Simulation summary

farringtonite (Mg3P2O8)
functional: PBE0
calculated energy gap: 7.67 eV

In2GaAl3P6 [#8]
functional: DFT-LDA
calculated energy gap: 1.28 eV

CoPtCu [#156], lattice parameters set to CoAgCu values
functional: DFT (PBE)
calculated energy gap: 0.00 eV

MgZnTe2 [#160], at 0.5 GPa
functional: PBE0@PBE
calculated energy gap: 2.95 eV